Simulation summary

We ran r²SCAN on Al7P6Sb [Cm, No. 8] (under uniaxial strain of +1.5% in the [010] direction, other dimensions fixed) and found that its mean distance to the nearest neighbour is 2.393 Å, its shortest distance from P to its first shell of neighbours is 2.361 Å and its longest distance from P to its first shell of neighbours is 2.411 Å.

When Nb2Al [I4/mmm, No. 139] (in the Nb2In lattice) is calculated with r²SCAN, the mean distance to the nearest neighbour is 2.896 Å and the mean distance from the Al site to its 10 nearest neighbours is 3.000 Å.

We ran GGA-PBEsol on iron(III) fluoride [Pm-3m, No. 221] (90° spiral spin structure) and found that its mean distance to the nearest neighbour is 1.925 Å.

When CuSn6Sb2 [P-62m] (on the lattice of CuIn6Sb2) is calculated with r²SCAN, the mean distance to the nearest neighbour is 2.904 Å and the mean distance from the Sn site to its first shell of neighbours is 3.258 Å.